First-principles data

Compound & Symmetry & Case & Theory & Remark & ⟨d(H–Be)⟩ over 3 Be neighbors of the defect H [Å] \\
\hline
wurtzite BeO & P63mc & vacancy of O next to interstitial H, charge +1, C3v symmetry & PBEsol at r2SCAN's lattice & the H fills the vacancy & 1.775 \\